Calculated properties

Formula  Symmetry  Case  Functional  Density of states within about 0.4 eV of the Fermi level [states/eV per atom]  Energy relative to the unstrained cell [meV/atom]  Mean in-plane stress, positive in tension [GPa]
HfSn3Se8  No. 121  +0.75% equibiaxial strain in (001)  GGA-PBEsol  0.300  1.079  0.905